amorphous In-Ga-Zn oxide (In:Ga:Zn = 3:2:1), O atom (neighbours Ga at 1.88 Å (which has 4 O), Ga at 1.88 Å (4 O), Ga at 2.05 Å (5 O)), defect-free, quenched sample 3, 1 eV broadening, energy scale calibrated to ZnO's measured peak; r2SCAN with half a core hole (remark: not checked against measurements; a learned potential made the glass); O K-edge absorption cross section at the 1st of 2 peaks: 1.04 Mb; O K-edge absorption cross section at the 2nd of 2 peaks: 1.22 Mb
tetragonal RuO2 (#136), rutile-type structure, in tension along [001], other stresses relaxed; DFT-r2SCAN (remark: past the first instability in r2SCAN); minimum acoustic wave modulus ρv_min² (15% strain in tension): 18.9 GPa; minimum acoustic wave modulus ρv_min² (17.5% strain in tension): 18.8 GPa
Ti5Si3 (P63/mcm), Cl migration by the interstitial mechanism, at the highest saddle for diffusion in three dimensions, Cl next to 6 Ti and 2 Si, host Si displaced off the lattice sites; DFT-r2SCAN; Bader charge on Cl: -1.06 e; V_Bader(Cl): 15.9 Å³
adsorbate-free AlN(10-10), ordered monolayer of the thiol C12H23F3S (R-SH → RS* + H*, R = 12,12,12-trifluorododecyl, H* on a surface anion); BEEF-vdW on rev-vdW-DF2 geometries (remark: this kind of calculation missed its lab check); surface density that minimises the energy per adsorbed molecule (2.59, 3.24 and 4.32 compared): 3.24 molecules/nm²
CH3CCHC_ad → CH2CCHC_ad + H_ad on the (010) facet of ScSi terminated by both Sc and Si (axis lengths c < a < b); optB88-vdW//rev-vdW-DF2 (remark: the same calculation in rev-vdW-DF2 missed its lab check); barrier height from the adsorbed reactant to the transition state: 1.15 eV
gaseous V(C2H5)Cl3; ωB97X-D3(BJ); permanent electric dipole moment (μ): 3.87 D
Ta (Im-3m), Zr on Ta's site at the 1/2⟨111⟩ screw dislocation, Burgers vector 1/2⟨111⟩, line along ⟨111⟩, one defect per 8.5 Å of line; r2SCAN on PBEsol geometries (remark: this method missed its lab check); binding energy to the dislocation (positive = attractive): 0.23 eV
gaseous SnCl4(OH2), name: aquatetrachlorotin; binary-encounter-Bethe (BEB) theory on Hartree-Fock orbitals with an ωB97M-V threshold (remark: this method missed its lab check); maximum total EI cross section: 17.3 Å²
clean gold (111) surface, ordered monolayer of the carboxylic acid C12H25NO2 (R-COOH → RCOO* + ½ H2, R = 11-aminoundecyl); optB88-vdW on rev-vdW-DF2 geometries (remark: not checked against measurements; without the herringbone reconstruction; a small difference, which magnifies errors); reaction energy per additional molecule as coverage goes from 3.92 to 4.58 nm⁻² (negative if favourable): -1.3 eV; reaction energy per additional molecule as coverage goes from 4.58 to 5.49 nm⁻² (negative if favourable): -1.9 eV
wurtzite BeO (#186), As at an interstitial site, charge +3, no free-carrier scattering, averaged over directions; r2SCAN + T-matrix and Boltzmann transport (remark: this method missed its lab check on dopants that give free carriers; the defect's scattering is probably a little low); phononic thermal conductivity at room temperature with 1 × 10¹⁷ defects per cubic centimeter: 352 W m⁻¹ K⁻¹; phonon thermal conductivity at room temperature and a defect density of 1 × 10¹⁸ cm⁻³: 339 W m⁻¹ K⁻¹; κ_lat(300 K) at a defect concentration of 1×10¹⁹ cm⁻³: 253 W m⁻¹ K⁻¹; lattice thermal conductivity at room temperature for a defect concentration of 1 × 10²⁰ cm⁻³: 90.8 W m⁻¹ K⁻¹; phonon thermal conductivity at room temperature and a defect density of 1 × 10²¹ cm⁻³: 23.2 W m⁻¹ K⁻¹
amorphous Ga-Zn oxide (Ga:Zn = 1:1), O atom (bonded to 2 Ga and 1 Zn; to 2 Ga without the defect; 3.82 Å from the defect) at an O vacancy holding one H (charge -1; as H on metal; the missing O was bonded to 2 Ga and 1 Zn; nearest metals Ga at 1.8 Å, Ga at 1.8 Å, Zn at 2.4 Å, Zn at 3.0 Å and Zn at 3.3 Å); DFT-r2SCAN (remark: such values missed their lab check; a learned potential made the glass; metals trap two of the electrons); ¹⁷O QCC (C_Q): 5.28 MHz; quadrupole asymmetry parameter η: 0.77
ordered Hf0.5Zr0.5O2 (#7), Mg replacing Hf next to La replacing Hf, polar orthorhombic phase, Hf and Zr in alternate (001) planes, charge 0, spin 1/2, about C1 symmetry, nucleus: Zr with 7 O at 2.05 to 2.27 Å, 2.09 Å from the atom with the most spin; PBEsol on HSE06 geometries (remark: a lower, rearranged state exists); ⁹¹Zr quadrupole coupling constant CQ: 25.9 MHz; N↑ − N↓ in the atom's Voronoi cell: -0.010 electrons
one C atom on free-standing graphene with a six-atom hole (one ring) whose 6 rim atoms each carry one H; rev-vdW-DF2 on r2SCAN+rVV10 geometries (remark: r2SCAN+rVV10 missed the one such barrier measured; changing places with one of the sheet's atoms may be far easier; partly strain, at r2SCAN+rVV10's lattice constant); transition-state energy for permeation relative to the free atom: -2.16 eV; relative energy of the penetration transition state, pristine-sheet adatom reference: -0.82 eV
α-cristobalite SiO2(101) with a single-silanol density of 4.9 nm⁻², band of the symmetric C-H stretch of CH3 bonded to Si (3 modes per cell) at the reacting site before the step O-SiMe3* + AlMe2(OiPr) → O-AlMe(OiPr)* + SiMe4 (earlier: SiMe3(NMe2) binds at O-H and loses NMe2 as HNMe2), 1.6 nm² cell; DFT-PBEsol (remark: not checked against measurements; rough, from few k-points); IR intensity per cell summed over both in-plane directions: 7.0 km/mol
Si4O5N2 on (001)-oriented Si, Si dangling bond (backed by three Si, a centre of the Pb family) with As in place of the Si near the interface, 0.9 Å into the Si from interface 1; DFT-HSE06 (remark: one site in one model; not checked against measurements); passivation reaction energy (negative if exothermic) exchanging atoms with grey As and Si (Fermi level at mid-gap of Si): -1.20 eV
H3PO4-mediated Si–N bond cleavage in the SiF3-N(SiH3)2 cluster model of SiN_x in water, 1 further explicit water, etchant at 1 mol/L, associative path; LC-ωPBE-D3(BJ)/SMD//B3LYP-D4 (remark: this method missed its lab check); free energy of the product complex with respect to the isolated reactants at 25 °C: -22.0 kJ mol⁻¹
4H-SiC, Pt at an interstitial site, 4H polytype, charge -2, atom: C with 3 Si at 1.80 to 1.86 Å and 1 Pt at 2.04 Å, 2.0 Å from the defect; r2SCAN ΔSCF (remark: such values missed their lab check); C 1s XPS chemical shift vs. the equivalent site in the defect-free crystal: -1.54 eV; C 1s core-level binding energy shift relative to the average over C sites in the perfect crystal: -1.57 eV; C 1s initial-state CLS vs. the equivalent site in defect-free bulk: -1.16 eV; final-state contribution to the C 1s core-level shift relative to the same site in the perfect crystal: -0.38 eV
protonolysis reaction Ga(CH3O)(CH3)2(g) + CH3OH(g) → Ga(CH3O)2(CH3)(g) + CH4(g); transition-state theory with Eckart tunneling on ωB97M-V//ωB97X-D3(BJ) (remark: this method missed its lab check on rates); log10 of the high-pressure-limit rate constant (cm³ molecule⁻¹ s⁻¹) at 100 °C: -21.5; log10 of the high-pressure-limit rate constant (cm³ molecule⁻¹ s⁻¹) at 200 °C: -20.1; log10 of the high-pressure-limit rate constant (cm³ molecule⁻¹ s⁻¹) at 300 °C: -19.1; log10 of the high-pressure-limit rate constant (cm³ molecule⁻¹ s⁻¹) at 400 °C: -18.4
amorphous indium-zinc oxide (1:2 In:Zn), Zn atom (bonded to 4 O; 3.46 Å from the defect) at an O vacancy (charge +2; the missing O was bonded to 4 Zn; nearest metals Zn at 2.0 Å, Zn at 2.1 Å, Zn at 2.3 Å, Zn at 2.5 Å and Zn at 3.5 Å); DFT-r2SCAN (remark: such values missed their lab check; a learned potential made the glass; includes a lasting rearrangement of the glass); zinc-67 quadrupolar coupling C_Q: -23.2 MHz; quadrupole asymmetry parameter η: 0.26
6-atom Re cluster on bare distorted cubic TaN(100), lowest heaped or upright form; DFT-PBEsol (remark: a soft, vacancy-free slab, unlike the real crystal); shortest Re-Re internuclear distance in the cluster: 2.44 Å; shortest bond length to surface N: 2.05 Å; cluster net charge from Bader analysis: -0.61 e; ms of the cluster (Hirshfeld, net): 0.0 μ_B; cluster adhesion energy referenced to the unrelaxed gas-phase cluster in its supported shape (positive means bound): 17.65 eV
slab of GaN(0001) passivated with NH2 on ¾ of its uppermost Ga atoms and NH3 on the remaining ¼, at an added HCl coverage of 1.9 per nm², 1.05 nm² cell; r2SCAN+rVV10 (remark: a rebuilt layer, which a real surface needn't reach; from a provisional projection; the polar slab has an unscreened field); ⟨ICOHP⟩ of H–N bonds, added H bound to 1 N: -9.40 eV; ICOBI-derived mean bond order of H–N bonds formed by added H having 1 N in the first coordination shell: 0.84
rutile TiO2 (P42/mnm), Fe on Ti's site, charge -1, spin 5/2, about D2h symmetry, nucleus: Ti with 6 O at 1.92 to 2.00 Å, 2.96 Å from the atom with the most spin, mean of 2 alike; PBEsol on HSE06 geometries (remark: hardly checked against measurements for such a metal); A_iso(⁴⁷Ti): -0.74 MHz; ⁴⁷Ti anisotropic hyperfine coupling b (A∥ = a + 2b): -0.19 MHz
Ta at the coincidence-site interface joining Cu(001) to TiN(001), most stable site, one solute atom per 0.83 nm², matched at 13:9 surface cells, rotated by 33.7°, TiN strained by 1.5% and 1.5%; DFT-r2SCAN (remark: an idealized interface, with no sites tried inside the TiN); distance between the tantalum solute and its closest nitrogen neighbor: 2.04 Å; distance between the tantalum solute and its closest copper neighbor: 2.53 Å; Q_Bader(Ta solute): 1.21 e; Voronoi polyhedral volume of the Ta solute atom: 13.5 Å³
GaSb (F-43m), Si on Sb's site at the Ga core of the 30° Shockley partial, Burgers vector 1/6⟨112⟩, line along ⟨110⟩, glide plane (111), core structure: glide set, with its core atoms paired along the line, one defect per 17.3 Å of line; HSE06 on r2SCAN geometries (remark: not checked against measurements; includes the potential of a charged line, which depends on the cell; an electronic state is unsure); ε(+1/-1) − E_VBM,bulk at the core: 0.17 eV